Compound, Space group, System, Functional, Remark, Result
Fe4 Sc1 Si2 (1 3 0), Pnnm, -, r2SCAN meta-GGA, -, surface energy 2.15 J/m2
Ge4 O10 Ti1, P-1, -, r2SCAN meta-GGA, -, bulk modulus 248 GPa
Cl5 Er1 Rb2, Pnma, -, HSE06 hybrid DFT, 4f levels left out, calculated band gap 6.25 eV
orthorhombic barium indium oxide (3 1 0), -, -, r2SCAN meta-GGA, may be polar, surface energy 1.08 J/m2
La6P2Se3S, C2/m, -, r2SCAN meta-GGA, -, bulk modulus 75 GPa
CsCl-type MnHg, Pm-3m, -, r2SCAN meta-GGA, -, mean energy of a set of vacancies 0.29 eV
Y12In11AsS36, Pm, -, HSE06+D3, -, formation energy -1.44 eV/atom
B3 N6 Na1 Sr4, Im-3m, "point defect V_N^{0}, N-rich conditions", r2SCAN meta-GGA, -, formation energy 3.72 eV
Cd1 N2 Ti3 (0001), P63/mmc, -, r2SCAN meta-GGA, -, surface energy 1.64 J/m2
Cd2P2Se6, R-3, -, HSE06+D3, -, formation energy -0.40 eV/atom
S1 Sb4 Te2, R-3m, -, HSE06 hybrid DFT, -, calculated band gap 0.00 eV
Bi1 Cd1 Sb1, P1, -, r2SCAN+rVV10, -, net magnetic moment 0.00 μB/atom
In2 S3 Se1 Zn1, P1, -, "the study of doping limits (r2SCAN+rVV10, against HSE06's band edges)", -, p-type doping limit above the valence-band top 1.04 eV; n-type doping limit below the conduction-band bottom 0.16 eV; higher doping limit 1.04 eV
Pt1 Te4 Th4, P4/mcc, -, r2SCAN meta-GGA, -, formation energy -1.20 eV/atom
In4 La1 Pd1 (1 1 2), Cmcm, -, r2SCAN meta-GGA, -, work function 3.98 eV
layered alpha-lithium metaaluminate (10-14), -, -, r2SCAN+rVV10, -, semilocal electron affinity -1.17 eV; semilocal ionisation energy 6.33 eV
Hf4 N6 Nd1, Cmcm, -, r2SCAN meta-GGA, 4f levels left out, calculated band gap 0.00 eV
Ba16ThTi7Se32, Cm, -, HSEsol, -, calculated band gap with spin-orbit coupling 2.41 eV; density 5.03 g/cm³; energy above competing phases 44 meV/atom
Li1 O6 Ta1 Te1 (02-21), R3, -, r2SCAN meta-GGA, -, surface energy 1.38 J/m2
Ba2 Ga1 Pr1 S5, Fmmm, -, "the study of doping limits (r2SCAN, against HSE06's band edges)", -, n-type doping limit below the conduction-band bottom 1.05 eV; p-type doping limit above the valence-band top 1.26 eV
stannite CuZn2GaSe4, -, -, r2SCAN+rVV10, -, elongation of the equilibrium shape 1.04; flatness of the equilibrium shape 1; share of the equilibrium shape on its main form of face 56.7 %; mean surface energy of the equilibrium shape 0.58 J/m²; formation energy of a 5 nm particle -0.584 eV per atom; sphericity of the equilibrium shape 0.92
KAu2Zn2, I4/mmm, (104) surface, r2SCAN+rVV10, -, surface energy 0.74 J/m2
YZrRu2, P4/mmm, (210) surface, DFT (PBEsol), -, surface energy 2.21 J/m2
Ba1 O6 Te2, Cmcm, -, r2SCAN+rVV10, -, formation energy -1.78 eV/atom
tetragonal Ni12P5 (1 0 1), -, -, RPBE, -, adsorption energy of C by RPBE 2.274 eV; adsorption energy of CH3 by RPBE 0.47 eV; adsorption energy of C less that of CH3 by RPBE 1.80 eV
Mn2Ge, P63/mmc, -, r2SCAN meta-GGA, -, energy of the cheapest swap of two unlike atoms 1.55 eV
Cs1 O8 Sc1 W2 (0001), P-3m1, -, r2SCAN meta-GGA, -, adsorption energy of whole H2 in r2SCAN -0.07 eV
Cu2 Hg1 S2 Sn1 Te2, Fmm2, -, HSE06 hybrid DFT, -, calculated band gap 0.29 eV
Al2WO6, Pbcn, -, r2SCAN meta-GGA, -, calculated band gap 2.97 eV
K1 Na1 Nb1 O5 Pr1, P4/nmm, point defect Na_Pr, the study of a defect in HSE06 (on r2SCAN's structures), 4f levels left out, "defect's acceptor level by HSE06, above the valence-band top 1.40 eV; defect's deepest level by HSE06, from the nearer band edge 1.40 eV"
Si4 Th5 (1 0 3), P41212, -, r2SCAN meta-GGA, -, work function 3.14 eV
K8Pb3ZnCl16, C2/m, -, r2SCAN meta-GGA, -, electronic permittivity by r2SCAN 2.86